| Formula | Symmetry | Case | Method | Remark | Formation energy [eV] |
|---|---|---|---|---|---|
| Pd<sub>12</sub>Au<sub>3</sub>Sb | P4/mmm | neutral Au<sub>Pd</sub> (site 5 of 5), 32-atom host supercell, chemical potentials taken from the elemental phases | GAM | doubtful: it includes the strain energy of another functional's geometry | 0.49 |
| Cs<sub>3</sub>CdH<sub>5</sub> | I4/mcm | neutral v<sub>H</sub> (6-fold site), 36-atom host supercell, chemical potentials taken from the elemental phases | r²SCAN | - | 0.97 |
| Cd<sub>3</sub>Zn<sub>5</sub>S<sub>5</sub>Se<sub>3</sub> | Cm | neutral Cd<sub>Zn</sub> (site 3 of 5), 32-atom host supercell, chemical potentials taken from the elemental phases | r²SCAN | - | 0.31 |
| Na2MnSiSe4 | P-4 | neutral Si-on-Mn antisite (site 2 of 2), 32-atom cell, from the pure elements | GGA-PBEsol | - | 1.54 |
| PdNi<sub>5</sub>Se<sub>8</sub> | I-4m2 | neutral Pd<sub>Se</sub> (next to 4 Ni), 28-atom host supercell, chemical potentials taken from the elemental phases | HSE06 | doubtful: it includes the strain energy of another functional's geometry | 1.12 |
| CoPdNi<sub>14</sub> | Amm2 | neutral v<sub>Ni</sub> (site 5 of 7), 48-atom host supercell, chemical potentials taken from the elemental phases | r²SCAN | - | 1.31 |
| RaAg<sub>2</sub>SnSe<sub>4</sub> | I222 | neutral Se<sub>Ag</sub>, 32-atom host supercell, chemical potentials taken from the elemental phases | PET-MAD-S 1.6 (machine-learned potential) | - | 0.90 |
| rock-salt lead polonide | - | neutral v<sub>Pb</sub>, supercell of 32 atoms, under polonium-rich conditions | TPSS | doubtful: it includes the strain energy of another functional's geometry | 1.35 |
| BaPt<sub>4</sub>Pd<sub>8</sub> | C2/m | neutral Pd<sub>i</sub>, 26-atom host supercell, chemical potentials taken from the elemental phases | HSE06 | doubtful: it includes the strain energy of another functional's geometry | 1.38 |
| Pb3SnS4 | P21/m | neutral Sn vacancy, 32-atom cell, from the pure elements | HSE06 | - | 1.27 |
| HfZrNbN<sub>3</sub> | P-6m2 | neutral v<sub>Zr</sub>, 48-atom host supercell, chemical potentials taken from the elemental phases | HSE06 | doubtful: it includes the strain energy of another functional's geometry | 3.57 |
| Hf<sub>3</sub>Ti<sub>7</sub>Ga<sub>3</sub>Sb<sub>3</sub> | P-62m | neutral Hf<sub>Ga</sub>, 32-atom host supercell, chemical potentials taken from the elemental phases | TM | doubtful: it includes the strain energy of another functional's geometry | 2.57 |